| Formula | System | Method | Remark | Shortest bond from adsorbate Cu to surface Cu [angstrom] | Nearest-neighbour O_ads–Cu_surf distance [angstrom] | Nearest-neighbour C_ads–Cu_surf distance [angstrom] | Length of the longest Cu-C bond within the adsorbed species [angstrom] | r_max(C–C), adsorbate-internal bonds [angstrom] | Length of the longest C-Si bond within the adsorbed species [angstrom] |
|---|---|---|---|---|---|---|---|---|---|
| Cu(hfac)(vtms) adsorbed on Al-terminated θ-CuAl2(001) precovered with 21.9 Cu per nm² | 1.83 nm² cell, hfac: hexafluoroacetylacetonate, vtms: vinyltrimethylsilane, SiC5H12 | rev-vdW-DF2 | the surface itself rearranges; the layer rearranges into a lower form than its reference; it may split as it lands; the layer is metastable | 2.42 | 1.98 | 2.14 | 2.20 | 1.55 | 1.89 |